Formula & Space group & Functional & ρ(300 K) [μΩ·cm] \\
\hline
B8 AlP & - & r2SCAN meta-GGA & 35.0 \\
V2Mo5 & C2/m & r2SCAN meta-GGA & 5.6 \\
Ba$_2$ScO$_4$ & I4/mmm, No. 139 & DFT (PBEsol) & 300.0 \\
Ca$_5$Pd$_2$ & C2/c, No. 15 & r2SCAN meta-GGA & 27.0 \\